First-principles data

Q: What does HSE06 on r2SCAN geometries give for a Zn atom (bonded to 4 O; 3.25 Å from the defect) at an O vacancy holding two H (charge 0; as two H on metals; the missing O was bonded to 3 In and 1 Ga; nearest metals Ga at 1.9 Å, In at 2.3 Å, In at 2.4 Å, In at 2.8 Å and In at 3.6 Å) in a-InGaZnO₄ (low density, 5.53 g/cc) (remark: such values missed their lab check; a learned potential made the glass; includes a lasting rearrangement of the glass)?
A: The nuclear quadrupole coupling constant C_Q of ⁶⁷Zn is 23.3 MHz.